DFT results

Calculations on a neutral Ta vacancy (site 1 of 2) in HfTa2V3C6 (P4mm) (48-atom cell) with r2SCAN+SOC yield a density of states N(E) averaged over approximately EF ± 0.4 eV of 0.383 states/eV per atom.

Calculations on Ni2CuSn (Pmmm, orthorhombic) with PBEsol yield a K0 of 171 GPa.

With PBEsol, we obtain for SrMnZrN3 (P21/m, monoclinic) (remark: without LO-TO splitting) a maximum zone-center phonon frequency (no LO-TO splitting) of 685 cm⁻¹.

Calculations on a 2D sheet of NbTe5 (Cmcm, orthorhombic) (2 layers) with rVV10 yield a cleaving energy of 0.38 J m-2.

With HSE06, we obtain for Hf3UN4 (Pm-3m) a calculated band gap of 0.00 eV.

Calculations on Mg2CdSc6In3 (C2/m) with r2SCAN (remark: doubtful: the cell and its end members may not have kept one structure) yield an alloy formation enthalpy from the P4/mmm parent compounds MgSc2In and CdSc2In of 5.239 meV per atom.

Calculations on substitutional zinc on the lithium site (site 1 of 2) in Li2PbGeCl6 (R3, rhombohedral) (1 in 6) with r2SCAN yield a total spin magnetic moment of the cell of 1 μ_B and a maximum atom-resolved spin moment of 0.385 μ_B.

Calculations on a neutral O vacancy (next to 1 Mn and 2 W) in MnWO4 (P2/c) (24-atom cell) with r2SCAN yield a total spin magnetic moment of the cell of 20 μ_B and a maximum atom-resolved spin moment of 4.475 μ_B.